[WC] Ba2ZnO3 (space group C2/c), Rb substituting for Ba (site 1 of 2), 1 in 8: theoretical width of the largest electronic gap close to E_F = 2.914 eV, theoretical highest occupied to lowest unoccupied eigenvalue gap = 0.000 eV
[rev-vdW-DF2] Ba2CaIn2Sb4 (space group C2/m), (010) surface, 5.1 Å film (remark: doubtful: the gap is so narrow that the bands may be crossed or inverted): theoretical band gap E_g = 0.0 eV
[PET-OMat-S (machine-learned potential)] tetragonal LaAg6Al2 (space group P4/mmm), Ge at the Al position, 1 out of 8: ΔE_sub = -0.4 eV
[DFT-r2SCAN] tetragonal Pd5Ag2Te (space group I4mm), neutral antisite Ag on the Pd sublattice (12-fold site), 32-atom host supercell: average outward displacement of the defect's nearest neighbors = 0.020 Å, largest atomic shift in the host crystal = 0.231 Å
[DFT-r2SCAN] V (space group Fd-3m), (001) surface, 8.0 Å film: surface energy γ = 2.9 J/m^2 [measured: V (bcc, Im-3m): mean surface energy 2.5 J/m²]
[DFT-r2SCAN] BaSr3O4 (space group Cmmm), Pb substituting for Ba, 1 in 4: ΔE_sub = 3.0 eV
[r2SCAN+SOC] BaLaTe2 (space group R-3m): density of states within about 0.2 eV of the Fermi energy = 0.517 states/eV per atom, mean carrier speed at the Fermi energy = 4.935 10⁵ m/s
[DFT-HSE06] tetragonal Li2HgSiSe4(100) slab (space group I-42m), 11.4 Å slab: theoretical direct gap E_g,dir = 2.131 eV